Q: What does r2SCAN+rVV10, for the best-conducting or the mean polarisation give for Mg2IrAuSb2 [No. 115] (remark: above a zero of ε1 at 2.17 eV that is too damped to count)?
A: The energy of the lowest plasmon for the best-conducting or the mean polarisation is 15.62 eV.

Q: What does r2SCAN+U, for the best-conducting or the mean polarisation give for Na4GaVO4 [No. 166] (wavelength: 633, thickness: 10)?
A: The energy of the lowest plasmon for the best-conducting or the mean polarisation is 2.50 eV and the photon energy at which transitions between bands give an ε2 of 1 for the best-conducting or the mean polarisation is 1.53 eV.

Q: What does PBEsol, for the best-conducting or the mean polarisation give for W6O15N [Pm] (wavelength: 555, thickness: 200)?
A: The energy of the lowest plasmon for the best-conducting or the mean polarisation is 2.07 eV.

Task: estimate the r2SCAN, for the best-conducting or the mean polarisation result for Cs8O [No. 87].
Answer: energy of the lowest plasmon for the best-conducting or the mean polarisation 2.41 eV

Task: estimate the r2SCAN+rVV10, for the best-conducting or the mean polarisation result for Li2B [R3m].
Answer: energy of the lowest plasmon for the best-conducting or the mean polarisation 5.98 eV

Task: estimate the r2SCAN, for the best-conducting or the mean polarisation result for BaAg [No. 63] (remark: above a zero of ε1 at 4.19 eV that is too damped to count).
Answer: energy of the lowest plasmon for the best-conducting or the mean polarisation 7.46 eV

Q: What does r2SCAN, for the best-conducting or the mean polarisation give for Li12Ca2La2Te3 [No. 166] (remark: above a zero of ε1 at 2.54 eV that is too damped to count)?
A: The energy of the lowest plasmon for the best-conducting or the mean polarisation is 9.67 eV.

Task: estimate the r2SCAN+rVV10, for the best-conducting or the mean polarisation result for Sr2GeMoO6 [No. 123] (wavelength: 633, thickness: 10).
Answer: energy of the lowest plasmon for the best-conducting or the mean polarisation 0.92 eV

Q: What does r2SCAN, for the best-conducting or the mean polarisation give for RhTe2 [No. 166] (remark: above a zero of ε1 at 1.46 eV that is too damped to count)?
A: The energy of the lowest plasmon for the best-conducting or the mean polarisation is 18.96 eV.

Q: What does r2SCAN, for the best-conducting or the mean polarisation give for LaYB4C4 [P4/mbm]?
A: The energy of the lowest plasmon for the best-conducting or the mean polarisation is 1.59 eV.

Q: What does r2SCAN, for the best-conducting or the mean polarisation give for Li2PtIn [P63/mmc]?
A: The energy of the lowest plasmon for the best-conducting or the mean polarisation is 7.37 eV.

Q: What does r2SCAN, for the best-conducting or the mean polarisation give for CuAl4 [No. 129]?
A: The energy of the lowest plasmon for the best-conducting or the mean polarisation is 16.09 eV.